Relaxed structures from a DFT study of Ge on Al's site next to Li on Al's site in AlN (P63mc)

They can include metastable forms and reference structures, such as a clean host or a free molecule. Learned potentials proposed many of the starting structures, and made any amorphous part.

A periodic cell (Al148GeLiN150, charge +1, net moment 2 μB), relaxed in r2SCAN:
300
Lattice="15.5355 0 0 -7.7677 13.4541 0 0 0 14.9367" pbc="T T T"
Al -0.016 1.797 0.001
Al 3.075 1.786 0.002
Al 9.342 1.8 0.007
Al 12.436 1.796 0.002
Al -1.552 4.487 0
Al 1.543 4.483 -0.001
Al 4.61 4.5 0.024
Al 7.824 4.508 0.019
Al 10.889 4.488 0.001
Al -3.103 7.17 0.001
Al -0.002 7.174 -0.001
Al 3.096 7.18 0.003
Al 6.215 7.175 0.001
Al 9.331 7.18 0.001
Al -4.663 9.834 0.009
Al -1.558 9.844 0.008
Al 1.553 9.861 0.004
Al 4.659 9.866 0
Al 7.762 9.863 0.001
Al -6.241 12.567 0.003
Al 0.015 12.572 0.015
N -0.004 1.795 1.902
N 3.094 1.792 1.9
N 9.339 1.799 1.908
N 12.434 1.796 1.902
N -1.552 4.487 1.9
N 1.552 4.484 1.899
N 4.653 4.487 1.907
N 7.78 4.492 1.905
N 10.88 4.488 1.901
N -3.105 7.177 1.9
N -0.001 7.177 1.899
N 3.105 7.175 1.9
N 6.214 7.172 1.9
N 9.325 7.178 1.9
N -4.661 9.863 1.901
N -1.556 9.868 1.9
N 1.553 9.862 1.902
N 4.659 9.864 1.9
N 7.768 9.864 1.9
N -3.113 12.547 1.885
N 0 12.548 1.906
N -6.214 12.555 1.898
N 3.106 12.557 1.9
N 6.214 12.556 1.899
N 6.224 1.797 2.076
Al 1.539 0.897 2.495
Al 4.626 0.903 2.491
Al 7.811 0.883 2.488
Al 10.888 0.896 2.493
Al 13.981 0.896 2.493
Al -0.003 3.588 2.492
Al 3.098 3.588 2.498
Al 6.221 3.633 2.495
Al 9.334 3.588 2.5
Al 12.433 3.588 2.492
Al -1.553 6.278 2.492
Al 1.551 6.278 2.491
Al 4.657 6.287 2.496
Al 7.773 6.289 2.496
Al 10.879 6.279 2.493
Al -3.107 8.964 2.498
Al 0.003 8.965 2.494
Al 3.108 8.969 2.493
Al 6.212 8.969 2.491
Al 9.316 8.966 2.495
Al -4.688 11.641 2.503
Al -1.534 11.646 2.505
Al 1.563 11.652 2.494
Al 4.66 11.659 2.49
Al 7.76 11.657 2.492
N 1.551 0.895 4.391
N 4.656 0.889 4.387
N 7.775 0.893 4.394
N 10.879 0.895 4.392
N 13.982 0.895 4.391
N 0 3.587 4.39
N 3.106 3.586 4.393
N 6.215 3.593 4.395
N 9.324 3.589 4.395
N 12.43 3.588 4.391
N -1.553 6.28 4.39
N 1.553 6.279 4.39
N 4.66 6.279 4.392
N 7.769 6.28 4.392
N 10.876 6.28 4.391
N -3.107 8.97 4.393
N -0.002 8.971 4.391
N 3.106 8.969 4.391
N 6.214 8.969 4.389
N 9.322 8.971 4.391
N -4.658 11.661 4.389
N -1.559 11.662 4.39
N 1.553 11.658 4.391
N 4.661 11.659 4.389
N 7.768 11.659 4.389
Al -0.004 1.794 4.982
Al 3.098 1.795 4.984
Al 6.218 1.793 4.972
Al 9.331 1.796 4.983
Al 12.431 1.794 4.982
Al -1.553 4.485 4.981
Al 1.549 4.486 4.982
Al 4.654 4.488 4.985
Al 7.776 4.489 4.985
Al 10.88 4.487 4.982
Al -3.106 7.174 4.983
Al -0.001 7.175 4.982
Al 3.104 7.177 4.982
Al 6.214 7.177 4.982
Al 9.324 7.177 4.983
Al -4.661 9.863 4.986
Al -1.554 9.862 4.986
Al 1.554 9.865 4.983
Al 4.66 9.866 4.981
Al 7.766 9.866 4.982
Al -6.219 12.557 4.985
Al -3.108 12.551 4.995
Al 0.003 12.553 4.985
Al 3.109 12.556 4.982
Al 6.213 12.556 4.981
N 0 1.794 6.88
N 3.107 1.792 6.879
N 6.212 1.793 6.873
N 9.321 1.793 6.88
N 12.428 1.794 6.88
N -1.553 4.486 6.88
N 1.552 4.485 6.879
N 4.66 4.484 6.882
N 7.767 4.484 6.882
N 10.876 4.486 6.88
N -3.107 7.177 6.881
N 0 7.177 6.881
N 3.106 7.176 6.88
N 6.214 7.176 6.88
N 9.322 7.176 6.88
N -4.661 9.868 6.882
N -1.554 9.868 6.883
N 1.552 9.867 6.881
N 4.66 9.866 6.88
N 7.767 9.866 6.881
N -6.215 12.556 6.881
N -3.108 12.558 6.886
N -0.002 12.557 6.881
N 3.106 12.557 6.88
N 6.213 12.556 6.88
Al 1.55 0.896 7.47
Al 4.661 0.9 7.472
Al 7.767 0.899 7.469
Al 10.876 0.896 7.47
Al 13.981 0.896 7.47
Al -0.002 3.588 7.47
Al 3.103 3.588 7.467
Al 6.214 3.586 7.469
Al 9.325 3.588 7.467
Al 12.429 3.588 7.47
Al -1.553 6.278 7.47
Al 1.552 6.279 7.47
Al 4.66 6.282 7.468
Al 7.767 6.282 7.468
Al 10.876 6.279 7.47
Al -3.107 8.969 7.472
Al 0.001 8.969 7.471
Al 3.107 8.97 7.47
Al 6.212 8.97 7.47
Al 9.319 8.969 7.47
Al -4.665 11.659 7.474
Al -1.552 11.659 7.474
Al 1.555 11.66 7.471
Al 4.66 11.66 7.471
Al 7.765 11.66 7.471
N 1.551 0.896 9.369
N 4.659 0.899 9.372
N 7.765 0.9 9.371
N 10.873 0.897 9.369
N 13.98 0.896 9.369
N -0.001 3.588 9.369
N 3.104 3.587 9.366
N 6.214 3.586 9.373
N 9.324 3.588 9.365
N 12.429 3.588 9.368
N -1.554 6.279 9.37
N 1.552 6.279 9.37
N 4.659 6.281 9.367
N 7.767 6.281 9.366
N 10.875 6.279 9.369
N -3.107 8.97 9.372
N -0.001 8.97 9.371
N 3.105 8.971 9.37
N 6.212 8.97 9.369
N 9.32 8.97 9.37
N -4.664 11.66 9.373
N -1.553 11.661 9.374
N 1.552 11.662 9.371
N 4.658 11.661 9.37
N 7.766 11.66 9.371
Al 4.655 4.488 9.945
Al 7.774 4.488 9.944
Al -3.11 12.558 9.949
Al -0.004 1.795 9.957
Al 3.102 1.796 9.955
Al 6.213 1.792 9.961
Al 9.322 1.795 9.956
Al 12.427 1.795 9.957
Al -1.554 4.485 9.957
Al 1.55 4.486 9.957
Al 10.877 4.485 9.957
Al -3.107 7.174 9.957
Al -0.001 7.175 9.958
Al 3.105 7.177 9.956
Al 6.213 7.177 9.956
Al 9.322 7.175 9.956
Al -4.663 9.863 9.955
Al -1.553 9.864 9.957
Al 1.553 9.868 9.958
Al 4.659 9.867 9.958
Al 7.765 9.866 9.957
Al -6.22 12.558 9.957
Al 0.002 12.561 9.957
Al 3.107 12.559 9.96
Al 6.211 12.558 9.958
N 4.652 4.487 11.846
N 7.777 4.488 11.844
N -0.004 1.794 11.856
N 3.1 1.796 11.854
N 6.205 1.792 11.875
N 9.322 1.799 11.854
N 12.427 1.795 11.857
N -1.554 4.486 11.857
N 1.551 4.485 11.858
N 10.878 4.487 11.857
N -3.106 7.177 11.858
N -0.001 7.177 11.859
N 3.105 7.176 11.858
N 6.213 7.173 11.858
N 9.323 7.176 11.857
N -4.662 9.865 11.859
N -1.555 9.868 11.862
N 1.552 9.869 11.859
N 4.659 9.866 11.859
N 7.765 9.865 11.858
N -6.217 12.556 11.862
N -3.111 12.552 11.851
N -0.005 12.56 11.862
N 3.103 12.559 11.861
N 6.212 12.557 11.859
Al 1.545 0.899 12.447
Al 4.644 0.892 12.444
Al 10.875 0.9 12.45
Al 13.978 0.897 12.446
Al -0.003 3.587 12.444
Al 3.102 3.587 12.44
Al 6.217 3.595 12.389
Al 9.328 3.589 12.443
Al 12.43 3.588 12.445
Al -1.553 6.278 12.445
Al 1.552 6.279 12.444
Al 4.658 6.28 12.439
Al 7.769 6.28 12.439
Al 10.877 6.278 12.444
Al -3.108 8.966 12.443
Al 0.002 8.969 12.444
Al 3.106 8.971 12.444
Al 6.211 8.969 12.445
Al 9.317 8.967 12.441
Al -4.665 11.657 12.416
Al -1.556 11.663 12.415
Al 1.552 11.663 12.448
Al 4.657 11.66 12.447
Al 7.761 11.658 12.444
Al 7.771 0.907 12.464
N 4.548 0.825 14.324
N 1.525 0.895 14.349
N 7.876 0.856 14.336
N 10.894 0.899 14.349
N 13.979 0.894 14.346
N -0.003 3.588 14.346
N 3.101 3.577 14.346
N 9.337 3.593 14.347
N 12.434 3.589 14.347
N 6.221 3.794 14.284
N -1.552 6.28 14.346
N 1.552 6.277 14.347
N 4.656 6.282 14.344
N 7.775 6.291 14.343
N 10.878 6.282 14.347
N -3.108 8.968 14.347
N -0.005 8.975 14.347
N 3.106 8.968 14.346
N 6.212 8.966 14.347
N 9.32 8.972 14.345
N -4.66 11.644 14.349
N 1.548 11.65 14.35
N 4.658 11.657 14.347
N 7.767 11.654 14.346
N -1.578 11.669 14.35
Li 6.176 1.729 14.811
Ge -3.125 12.568 14.93
Al 3.107 12.56 14.935
Al 6.208 12.557 14.935

A periodic cell (Al148GeLiN150, net moment 1 μB), relaxed in r2SCAN:
300
Lattice="15.5355 0 0 -7.7677 13.4541 0 0 0 14.9367" pbc="T T T"
Al -0.001 1.796 0.01
Al 3.103 1.793 0.004
Al 6.208 1.797 0.004
Al 9.302 1.806 0.015
Al 12.449 1.803 0.011
Al -1.554 4.486 0.001
Al 1.551 4.486 0.002
Al 4.659 4.487 0.004
Al 7.766 4.489 0.002
Al 10.873 4.488 0.004
Al -3.11 7.177 0.001
Al -0.002 7.175 0.001
Al 3.105 7.175 0.01
Al 6.214 7.181 0.009
Al 9.319 7.178 0.003
Al 1.556 9.843 0.011
Al -4.664 9.866 0.003
Al -1.558 9.865 0.004
Al 7.764 9.868 0.009
Al -6.22 12.554 0.009
Al -3.112 12.556 0.002
Al -0.02 12.567 0.015
Ge 3.099 12.561 0.049
Al 4.657 9.841 0.056
Al 6.234 12.573 0.056
N 0.007 1.817 1.904
N 3.107 1.795 1.902
N 6.213 1.794 1.902
N 9.312 1.814 1.903
N 12.425 1.801 1.9
N -1.557 4.489 1.9
N 1.551 4.486 1.901
N 4.66 4.483 1.902
N 7.768 4.484 1.9
N 10.874 4.488 1.902
N -3.109 7.176 1.9
N -0.006 7.175 1.9
N 3.09 7.157 1.904
N 6.227 7.158 1.904
N 9.324 7.174 1.902
N 4.655 9.749 1.896
N -4.659 9.863 1.902
N -1.558 9.864 1.902
N 1.545 9.865 1.9
N 7.773 9.863 1.904
N -6.193 12.554 1.904
N -3.107 12.556 1.9
N -0.022 12.554 1.903
N 2.994 12.622 1.868
N 6.312 12.62 1.896
Li 4.673 11.652 2.333
Al 1.548 0.894 2.486
Al 4.658 0.896 2.49
Al 7.766 0.897 2.491
Al 10.871 0.91 2.492
Al 13.99 0.889 2.489
Al 0 3.594 2.492
Al 3.104 3.589 2.489
Al 6.213 3.59 2.49
Al 9.319 3.598 2.494
Al 12.428 3.591 2.492
Al -1.557 6.28 2.491
Al 1.547 6.274 2.492
Al 4.66 6.284 2.486
Al 7.771 6.277 2.491
Al 10.875 6.281 2.492
Al -3.11 8.967 2.492
Al -0.004 8.967 2.492
Al 3.117 8.965 2.489
Al 6.203 8.971 2.487
Al 9.319 8.97 2.491
Al -4.658 11.658 2.491
Al -1.564 11.657 2.494
Al 1.54 11.656 2.492
Al 7.76 11.668 2.487
N 1.554 0.898 4.391
N 4.661 0.896 4.391
N 7.767 0.897 4.392
N 10.87 0.902 4.389
N 13.986 0.913 4.397
N -0.001 3.595 4.394
N 3.106 3.588 4.391
N 6.215 3.587 4.391
N 9.321 3.59 4.394
N 12.427 3.589 4.393
N -1.556 6.279 4.392
N 1.547 6.275 4.394
N 4.66 6.277 4.391
N 7.773 6.273 4.393
N 10.876 6.278 4.392
N -3.107 8.968 4.392
N -0.003 8.969 4.393
N 3.094 8.957 4.397
N 6.226 8.956 4.396
N 9.325 8.967 4.393
N -4.654 11.658 4.393
N -1.556 11.658 4.394
N 1.546 11.661 4.389
N 7.785 11.656 4.396
N 4.664 11.658 4.614
Al 0.005 1.802 4.978
Al 3.106 1.794 4.978
Al 6.212 1.795 4.979
Al 9.316 1.8 4.98
Al 12.431 1.796 4.98
Al -1.554 4.486 4.981
Al 1.553 4.485 4.981
Al 4.659 4.484 4.978
Al 7.767 4.484 4.982
Al 10.875 4.487 4.981
Al -3.108 7.175 4.981
Al -0.002 7.174 4.981
Al 3.102 7.166 4.978
Al 6.219 7.167 4.977
Al 9.322 7.175 4.98
Al 4.662 9.813 4.966
Al -4.66 9.865 4.98
Al -1.556 9.865 4.981
Al 1.552 9.863 4.98
Al 7.771 9.864 4.977
Al -6.205 12.557 4.977
Al -3.108 12.557 4.982
Al -0.008 12.558 4.98
Al 3.069 12.579 4.984
Al 6.26 12.581 4.965
N 0.002 1.797 6.881
N 3.108 1.794 6.879
N 6.213 1.794 6.88
N 9.32 1.795 6.881
N 12.426 1.796 6.881
N -1.554 4.486 6.882
N 1.553 4.484 6.882
N 4.66 4.483 6.879
N 7.767 4.483 6.882
N 10.874 4.485 6.882
N -3.108 7.175 6.882
N -0.002 7.175 6.882
N 3.105 7.171 6.881
N 6.215 7.171 6.88
N 9.321 7.174 6.881
N -4.66 9.866 6.881
N -1.555 9.866 6.882
N 1.55 9.867 6.881
N 4.66 9.857 6.88
N 7.77 9.865 6.881
N -6.21 12.558 6.88
N -3.107 12.558 6.882
N -0.002 12.557 6.881
N 3.099 12.561 6.888
N 6.221 12.562 6.88
Al 1.555 0.898 7.468
Al 4.659 0.898 7.469
Al 7.765 0.898 7.468
Al 10.874 0.905 7.471
Al 13.984 0.903 7.466
Al 0 3.589 7.47
Al 3.107 3.587 7.469
Al 6.212 3.588 7.469
Al 9.32 3.59 7.469
Al 12.428 3.591 7.469
Al -1.555 6.279 7.47
Al 1.552 6.277 7.47
Al 4.66 6.276 7.468
Al 7.768 6.277 7.469
Al 10.874 6.279 7.47
Al -3.109 8.969 7.47
Al -0.003 8.968 7.469
Al 3.102 8.964 7.466
Al 6.22 8.964 7.465
Al 9.322 8.968 7.468
Al -4.66 11.66 7.469
Al -1.557 11.66 7.469
Al 1.546 11.656 7.471
Al 4.664 11.657 7.451
Al 7.775 11.657 7.465
N 1.553 0.897 9.368
N 4.659 0.897 9.37
N 7.766 0.897 9.37
N 10.873 0.898 9.371
N 13.981 0.897 9.367
N -0.001 3.588 9.37
N 3.106 3.588 9.37
N 6.213 3.588 9.37
N 9.32 3.588 9.37
N 12.427 3.589 9.369
N -1.555 6.279 9.37
N 1.552 6.278 9.37
N 4.66 6.278 9.368
N 7.767 6.279 9.37
N 10.874 6.279 9.37
N -3.109 8.969 9.37
N -0.002 8.969 9.369
N 3.106 8.969 9.367
N 6.213 8.969 9.366
N 9.321 8.969 9.368
N -4.662 11.66 9.37
N -1.555 11.66 9.37
N 1.551 11.66 9.371
N 4.661 11.66 9.358
N 7.767 11.661 9.366
Al 3.11 12.555 9.944
Al 0.001 1.794 9.957
Al 3.105 1.794 9.96
Al 6.211 1.795 9.959
Al 9.317 1.796 9.955
Al 12.431 1.797 9.954
Al -1.554 4.486 9.958
Al 1.553 4.484 9.959
Al 4.659 4.485 9.96
Al 7.765 4.486 9.958
Al 10.874 4.486 9.957
Al -3.109 7.176 9.959
Al -0.001 7.174 9.958
Al 3.107 7.174 9.957
Al 6.213 7.175 9.958
Al 9.32 7.176 9.958
Al -4.663 9.866 9.958
Al -1.556 9.866 9.957
Al 1.552 9.862 9.954
Al 4.661 9.866 9.952
Al 7.767 9.866 9.955
Al -6.215 12.558 9.958
Al -3.11 12.558 9.958
Al -0.005 12.559 9.955
Al 6.214 12.556 9.952
N -0.002 1.793 11.856
N 3.105 1.794 11.86
N 6.213 1.794 11.86
N 9.32 1.794 11.859
N 12.427 1.794 11.856
N -1.555 4.485 11.858
N 1.552 4.485 11.858
N 4.659 4.486 11.86
N 7.766 4.485 11.859
N 10.873 4.485 11.857
N -3.109 7.176 11.858
N -0.001 7.176 11.858
N 3.106 7.177 11.856
N 6.212 7.177 11.857
N 9.32 7.176 11.858
N -4.663 9.867 11.858
N -1.555 9.866 11.857
N 1.552 9.867 11.856
N 4.658 9.871 11.856
N 7.765 9.867 11.853
N -6.218 12.558 11.857
N -3.109 12.557 11.859
N -0.001 12.558 11.859
N 3.108 12.556 11.85
N 6.208 12.556 11.856
Al 4.657 0.897 12.449
Al 7.764 0.898 12.447
Al 10.875 0.896 12.415
Al 13.983 0.896 12.448
Al -0.001 3.587 12.448
Al 3.105 3.588 12.45
Al 6.212 3.59 12.449
Al 9.32 3.591 12.445
Al 12.427 3.59 12.445
Al -1.555 6.279 12.447
Al 1.553 6.279 12.448
Al 7.765 6.281 12.448
Al 10.872 6.281 12.448
Al -3.11 8.97 12.448
Al -0.003 8.968 12.445
Al 3.108 8.968 12.448
Al 6.213 8.972 12.449
Al 9.318 8.971 12.449
Al -4.665 11.66 12.448
Al -1.558 11.659 12.445
Al 1.554 11.659 12.415
Al 4.659 11.66 12.435
Al 7.765 11.659 12.449
Al 1.551 0.896 12.451
Al 4.66 6.281 12.451
N 1.55 0.895 14.35
N 4.66 0.896 14.348
N 7.768 0.896 14.349
N 10.874 0.884 14.337
N 13.978 0.901 14.341
N -0.003 3.589 14.346
N 3.106 3.588 14.349
N 6.214 3.588 14.348
N 9.324 3.585 14.345
N 12.422 3.585 14.345
N -1.556 6.28 14.347
N 1.55 6.28 14.346
N 4.66 6.282 14.35
N 7.767 6.28 14.346
N 10.873 6.279 14.347
N -3.109 8.97 14.347
N -0.001 8.975 14.345
N 3.101 8.97 14.341
N 6.212 8.977 14.341
N 9.319 8.97 14.347
N -4.663 11.659 14.346
N -1.55 11.659 14.345
N 1.564 11.667 14.337
N 7.759 11.658 14.341
N 4.638 11.673 14.363

A periodic cell (Al148GeLiN150, charge -1), relaxed in r2SCAN:
300
Lattice="15.5355 0 0 -7.7677 13.4541 0 0 0 14.9367" pbc="T T T"
Al -0.006 1.791 0.011
Al 3.102 1.792 0.006
Al 6.21 1.796 0.006
Al 9.309 1.801 0.016
Al 12.45 1.797 0.009
Al -1.554 4.484 0.003
Al 1.551 4.486 0.005
Al 4.659 4.489 0.006
Al 7.767 4.489 0.004
Al 10.874 4.486 0.005
Al -3.109 7.176 0.003
Al 0 7.175 0.003
Al 3.107 7.181 0.011
Al 6.213 7.187 0.01
Al 9.318 7.179 0.004
Al 1.561 9.845 0.009
Al -4.665 9.866 0.004
Al -1.556 9.865 0.005
Al 7.76 9.87 0.006
Al -6.225 12.551 0.01
Al -3.111 12.555 0.004
Al -0.013 12.564 0.016
Al 4.659 9.844 0.054
Ge 3.109 12.555 0.05
Al 6.232 12.569 0.054
N 0.006 1.818 1.904
N 3.107 1.794 1.903
N 6.214 1.794 1.903
N 9.315 1.813 1.904
N 12.426 1.8 1.897
N -1.557 4.489 1.901
N 1.55 4.486 1.902
N 4.66 4.484 1.903
N 7.769 4.484 1.901
N 10.875 4.488 1.903
N -3.108 7.176 1.901
N -0.006 7.176 1.901
N 3.089 7.157 1.904
N 6.229 7.158 1.903
N 9.325 7.174 1.902
N 4.657 9.742 1.869
N -4.658 9.863 1.902
N -1.557 9.863 1.903
N 1.547 9.865 1.897
N 7.773 9.863 1.899
N -6.192 12.552 1.903
N -3.106 12.555 1.901
N -0.02 12.552 1.904
N 2.992 12.623 1.855
N 6.319 12.622 1.869
Al 1.544 0.891 2.486
Al 4.658 0.895 2.491
Al 7.771 0.895 2.493
Al 10.877 0.898 2.498
Al 13.987 0.871 2.49
Al -0.001 3.591 2.494
Al 3.104 3.589 2.49
Al 6.214 3.59 2.491
Al 9.32 3.594 2.496
Al 12.429 3.585 2.493
Al -1.556 6.279 2.492
Al 1.55 6.277 2.494
Al 4.66 6.289 2.486
Al 7.769 6.279 2.493
Al 10.874 6.281 2.493
Al -3.11 8.968 2.493
Al 0.002 8.97 2.493
Al 3.132 8.977 2.49
Al 6.19 8.982 2.486
Al 9.313 8.974 2.491
Li 4.686 11.645 2.521
Al -4.661 11.658 2.493
Al -1.56 11.657 2.496
Al 1.553 11.657 2.498
Al 7.744 11.673 2.486
N 1.554 0.898 4.391
N 4.66 0.897 4.392
N 7.765 0.898 4.393
N 10.869 0.899 4.393
N 13.984 0.908 4.398
N -0.001 3.593 4.395
N 3.106 3.588 4.392
N 6.214 3.587 4.392
N 9.32 3.59 4.395
N 12.426 3.588 4.394
N -1.556 6.279 4.393
N 1.548 6.276 4.395
N 4.659 6.277 4.391
N 7.771 6.274 4.394
N 10.875 6.278 4.393
N -3.107 8.968 4.393
N -0.002 8.97 4.394
N 3.098 8.961 4.398
N 6.219 8.962 4.396
N 9.323 8.968 4.393
N -4.656 11.659 4.394
N -1.556 11.66 4.395
N 1.548 11.663 4.393
N 7.776 11.659 4.396
N 4.656 11.663 4.555
Al -0.004 1.792 4.977
Al 3.104 1.793 4.977
Al 6.213 1.794 4.979
Al 9.323 1.792 4.98
Al 12.43 1.785 4.977
Al -1.555 4.483 4.98
Al 1.552 4.485 4.981
Al 4.659 4.487 4.977
Al 7.767 4.485 4.982
Al 10.875 4.484 4.981
Al -3.108 7.176 4.981
Al 0 7.176 4.98
Al 3.106 7.179 4.976
Al 6.213 7.181 4.975
Al 9.319 7.177 4.979
Al -4.664 9.867 4.979
Al -1.553 9.866 4.981
Al 1.562 9.869 4.977
Al 4.66 9.888 4.964
Al 7.759 9.871 4.973
Al 3.128 12.544 4.983
Al 6.194 12.546 4.964
Al -6.22 12.555 4.975
Al -3.109 12.557 4.982
Al 0.002 12.556 4.98
N 0.004 1.8 6.881
N 3.108 1.795 6.88
N 6.212 1.795 6.881
N 9.316 1.799 6.883
N 12.426 1.796 6.883
N -1.555 4.486 6.882
N 1.553 4.484 6.882
N 4.66 4.483 6.88
N 7.766 4.484 6.883
N 10.873 4.486 6.882
N -3.108 7.176 6.882
N -0.003 7.175 6.882
N 3.103 7.168 6.881
N 6.216 7.167 6.88
N 9.322 7.174 6.881
N 4.659 9.838 6.894
N -4.66 9.866 6.881
N -1.556 9.866 6.882
N 1.55 9.867 6.883
N 7.769 9.865 6.881
N -6.207 12.559 6.88
N -3.107 12.558 6.883
N -0.008 12.558 6.883
N 3.08 12.572 6.904
N 6.238 12.572 6.894
Al 4.663 11.658 7.4
Al 1.553 0.897 7.465
Al 4.659 0.898 7.469
Al 7.766 0.897 7.467
Al 10.87 0.899 7.469
Al 13.986 0.897 7.463
Al 0 3.588 7.468
Al 3.106 3.588 7.468
Al 6.212 3.588 7.468
Al 9.319 3.589 7.468
Al 12.427 3.587 7.466
Al -1.555 6.279 7.469
Al 1.553 6.277 7.467
Al 4.66 6.279 7.465
Al 7.766 6.278 7.467
Al 10.873 6.279 7.469
Al -3.109 8.97 7.469
Al 0 8.97 7.466
Al 3.109 8.965 7.463
Al 6.212 8.966 7.462
Al 9.318 8.971 7.465
Al -4.662 11.661 7.467
Al -1.557 11.66 7.468
Al 1.549 11.662 7.469
Al 7.769 11.663 7.462
N 4.66 11.66 9.339
N 1.554 0.898 9.367
N 4.659 0.897 9.371
N 7.765 0.898 9.37
N 10.872 0.905 9.373
N 13.982 0.904 9.368
N -0.001 3.59 9.369
N 3.106 3.588 9.37
N 6.213 3.588 9.371
N 9.319 3.59 9.371
N 12.427 3.592 9.368
N -1.555 6.279 9.37
N 1.551 6.277 9.369
N 4.66 6.277 9.367
N 7.768 6.277 9.369
N 10.874 6.279 9.37
N -3.108 8.969 9.37
N -0.005 8.967 9.368
N 3.101 8.965 9.368
N 6.218 8.965 9.367
N 9.324 8.967 9.366
N -4.66 11.66 9.369
N -1.557 11.66 9.371
N 1.545 11.658 9.373
N 7.773 11.658 9.367
Al 4.661 9.87 9.933
Al 3.113 12.553 9.926
Al 6.21 12.554 9.933
Al 0 1.794 9.955
Al 3.104 1.794 9.959
Al 6.212 1.795 9.959
Al 9.318 1.796 9.954
Al 12.43 1.797 9.95
Al -1.554 4.485 9.957
Al 1.552 4.485 9.958
Al 4.659 4.486 9.959
Al 7.766 4.486 9.958
Al 10.874 4.486 9.957
Al -3.109 7.176 9.958
Al -0.001 7.175 9.957
Al 3.106 7.175 9.955
Al 6.213 7.176 9.955
Al 9.32 7.177 9.957
Al -4.663 9.866 9.957
Al -1.556 9.865 9.957
Al 1.551 9.862 9.95
Al 7.768 9.866 9.95
Al -6.216 12.557 9.955
Al -3.11 12.557 9.958
Al -0.004 12.558 9.954
N 4.659 9.87 11.841
N 7.769 9.865 11.847
N 3.107 12.557 11.837
N 6.21 12.556 11.841
N 0.001 1.795 11.854
N 3.106 1.794 11.86
N 6.213 1.794 11.861
N 9.319 1.795 11.858
N 12.426 1.797 11.851
N -1.555 4.485 11.858
N 1.552 4.485 11.858
N 4.659 4.485 11.86
N 7.766 4.485 11.859
N 10.874 4.486 11.857
N -3.108 7.176 11.859
N -0.001 7.176 11.858
N 3.106 7.174 11.854
N 6.212 7.174 11.854
N 9.32 7.176 11.857
N -4.662 9.866 11.857
N -1.555 9.866 11.857
N 1.55 9.866 11.851
N -6.214 12.559 11.854
N -3.108 12.557 11.859
N -0.002 12.558 11.858
Al 7.766 0.897 12.448
Al 10.877 0.893 12.41
Al 13.982 0.893 12.44
Al -0.001 3.586 12.449
Al 6.212 3.59 12.45
Al 9.32 3.59 12.446
Al 12.428 3.588 12.445
Al -1.554 6.279 12.448
Al 1.554 6.279 12.449
Al 7.765 6.282 12.448
Al 10.872 6.28 12.448
Al -3.11 8.97 12.448
Al -0.001 8.969 12.445
Al 3.11 8.97 12.44
Al 6.213 8.973 12.44
Al 9.317 8.971 12.448
Al -4.666 11.66 12.449
Al -1.556 11.659 12.446
Al 1.557 11.66 12.41
Al 4.66 11.66 12.421
Al 7.763 11.659 12.44
Al 1.55 0.895 12.451
Al 4.658 0.897 12.45
Al 3.105 3.588 12.451
Al 4.66 6.282 12.451
N 1.55 0.895 14.349
N 4.66 0.896 14.349
N 7.769 0.895 14.35
N 10.876 0.883 14.329
N 13.978 0.902 14.328
N -0.002 3.588 14.346
N 3.106 3.588 14.35
N 6.214 3.588 14.349
N 9.324 3.583 14.345
N 12.423 3.585 14.345
N -1.556 6.279 14.347
N 1.551 6.28 14.346
N 4.66 6.282 14.349
N 7.768 6.279 14.346
N 10.873 6.278 14.348
N -3.108 8.97 14.348
N -0.001 8.975 14.345
N 3.1 8.97 14.328
N 6.216 8.976 14.327
N 9.321 8.969 14.346
N -4.662 11.659 14.346
N -1.549 11.659 14.346
N 1.566 11.666 14.329
N 4.639 11.672 14.34
N 7.762 11.655 14.327
